We ran SevenNet-l3i5 (machine-learned potential) on PdSrBr6 [#148] and found that its bulk modulus B_0 is 19 GPa.
When Al6Ga2Co [#189] is calculated with PBEsol, the bulk modulus B_0 is 89 GPa.
We ran PET-OMat-S (machine-learned potential) on RuNiAl3 [#156] and found that its bulk modulus B_0 is 137 GPa.
We ran PBEsol on SnZnNa2Se4 [#121] and found that its bulk modulus B_0 is 29 GPa.
We ran SevenNet-l3i5 (machine-learned potential) on GdO2 [#12] and found that its bulk modulus B_0 is 124 GPa.
We ran PBEsol+D3 on CdNa2STe [#156] and found that its bulk modulus B_0 is 36 GPa.
When Al4CuGdGe2 [#166] is calculated with PBEsol, the bulk modulus B_0 is 86 GPa.
When TiPdGe [P-6m2] is calculated with PET-OMat-S (machine-learned potential), the bulk modulus B_0 is 140 GPa.
We ran PBEsol on InRuNi2C [P4/mmm] and found that its bulk modulus B_0 is 230 GPa.
We ran vdW-DF2 on Mg3BN3 (magnesium boronitride) [#123] and found that its bulk modulus B_0 is 112 GPa.
We ran r²SCAN on indium orthovanadate-III and found that its bulk modulus B_0 is 88 GPa. As measured, it has a bulk modulus of 69 GPa (CrVO4-type).
We ran PBEsol on Ni4Co4Mn [#139] and found that its bulk modulus B_0 is 208 GPa.
When AuRh3 [#221] is calculated with MACE-MPA-0 (machine-learned potential), the bulk modulus B_0 is 206 GPa.
We ran r2SCAN+rVV10 on PtTaS3Se [#156] and found that its bulk modulus B_0 is 46 GPa.
When In3Zn3Ir4 [#10] is calculated with r²SCAN, the bulk modulus B_0 is 154 GPa.
When GaAg2Ca3 [#123] is calculated with PBEsol, the bulk modulus B_0 is 42 GPa.
We ran PET-OMat-S (machine-learned potential) on La5P4Sb [#71] and found that its bulk modulus B_0 is 65 GPa.
When MoRu2Ni [P4/mmm] is calculated with MACE-MPA-0 (machine-learned potential), the bulk modulus B_0 is 288 GPa.
We ran PET-MAD-S 1.6 (machine-learned potential) on GaAl4N4As [#119] and found that its bulk modulus B_0 is 162 GPa.
When PbSnPd6Zn4 [#12] is calculated with PET-OMat-S (machine-learned potential), the bulk modulus B_0 is 110 GPa.
We ran HSE06+D3 on CO2 (carbon dioxide) [#62] and found that its bulk modulus B_0 is 7 GPa. Measurements on CO2 (Pa-3) find a bulk modulus of 6.35 GPa (150 K, adiabatic).
When AuCu3-type Sn3Y is calculated with r²SCAN, the bulk modulus B_0 is 63 GPa.
When Fe2CuSi [#225] is calculated with PBEsol, the bulk modulus B_0 is 228 GPa.
When PuCsCO5 [#194] is calculated with r²SCAN, the bulk modulus B_0 is 34 GPa.
We ran PET-OMAD-S (machine-learned potential) on InZnAu6Sc8 [#12] and found that its bulk modulus B_0 is 100 GPa.
When AlAu3Mn2 [#99] is calculated with PET-OMat-S (machine-learned potential), the bulk modulus B_0 is 107 GPa.
When Ca2Cs2AsSb [#99] is calculated with SevenNet-0 (machine-learned potential) (remark: doubtful: it relaxed to a cell whose proportions differ from the given one's by over 8%), the bulk modulus B_0 is 17 GPa.
We ran vdW-DF-cx on CdKN3O6 [#146] and found that its bulk modulus B_0 is 34 GPa.
When Ti2Ni4SnGa [P4/mmm] is calculated with PET-OMat-S (machine-learned potential), the bulk modulus B_0 is 149 GPa.
When IrMnSc [#74] is calculated with PET-OMat-S (machine-learned potential) (remark: doubtful: it relaxed to a cell whose proportions differ from the given one's by over 8%), the bulk modulus B_0 is 148 GPa.
We ran EAM (force field) on AlCu5Co2 [#166] and found that its bulk modulus B_0 is 100 GPa.
We ran r²SCAN on Co7V [#187] (remark: doubtful) and found that its bulk modulus B_0 is 213 GPa.